DFT results

Within PBEsol (partly with r2SCAN force constants) + T-matrix and Boltzmann transport, tin substituting for carbon in 3C-SiC (charge +2, 2 unpaired electrons, no free-carrier scattering, 1e20 defects/cm³) (remark: the same calculation in r2SCAN missed its lab check on dopants that give free carriers; the defect's scattering is probably a little low; leaves out scattering by the defect's spin or reorientation; may not be converged in the phonon mesh; rough, as its electronic state depends on the k-points) is found to have a decrease in the lattice contribution to the thermal conductivity at room temperature of 71 % and an added lattice thermal resistivity Δ(1/κL) at room temperature of 5.1 m K/kW.
Within HSE06 (partly with r2SCAN force constants) + T-matrix and Boltzmann transport, a nickel interstitial in ZnO (charge +2, 2 unpaired electrons, no free-carrier scattering, 1e20 defects/cm³, averaged over directions) (remark: the same calculation in r2SCAN missed its lab check on dopants that give free carriers; the defect's scattering is probably a little low; leaves out scattering by the defect's spin or reorientation) is found to have a decrease in the lattice contribution to the thermal conductivity at room temperature of 38 % and an added lattice thermal resistivity Δ(1/κL) at room temperature of 11 m K/kW.
Boron substituting for indium in bixbyite In2O3 (C2-symmetric In site, charge +2, B relaxed off the site, no free-carrier scattering, 1e20 defects/cm³) was studied in HSE06 (partly with r2SCAN force constants) + T-matrix and Boltzmann transport (remark: the same calculation in r2SCAN missed its lab check on dopants that give free carriers; the defect's scattering is probably a little low), where its decrease in the lattice contribution to the thermal conductivity at room temperature equals 26 % and its added lattice thermal resistivity Δ(1/κL) at room temperature equals 28 m K/kW.